Q: What does HSE06 give for Mo$_2$TiS$_4$Se$_2$ (space group P$\bar{3}$m1, trigonal) (remark: doubtful: it includes the strain energy of another functional's geometry)?
A: The ΔE$_f$ is -0.79 eV per atom.

Task: estimate the HSE06+D3(BJ) result for Hf3S5Se (space group Cm).
Answer: ΔE$_f$ -1.82 eV per atom

Task: estimate the HSE06 result for HfLi$_2$Br$_2$I$_4$ (space group C2/m, monoclinic).
Answer: ΔE$_f$ -1.37 eV per atom

Q: What does HSE06 give for intermetallic WMoIrRu (space group Pmmm, orthorhombic) (remark: doubtful: it includes the strain energy of another functional's geometry)?
A: The ΔE$_f$ is -0.14 eV per atom.

Task: estimate the PET-MAD-S 1.6 (machine-learned potential) result for ZnPb$_3$STe$_3$ (space group R3m, rhombohedral).
Answer: ΔE$_f$ -0.48 eV per atom

Q: What does PET-OMat-S (machine-learned potential) give for Hg$_3$S$_2$Se (space group P31m, trigonal)?
A: The ΔE$_f$ is -0.14 eV per atom.

Q: What does LDA give for NbMoRuPt (space group Pmmm) (remark: doubtful: it includes the strain energy of another functional's geometry)?
A: The ΔE$_f$ is -0.33 eV per atom.

Q: What does r2SCAN give for intermetallic LaAgNiZn (space group R3m, rhombohedral)?
A: The ΔE$_f$ is -0.25 eV per atom.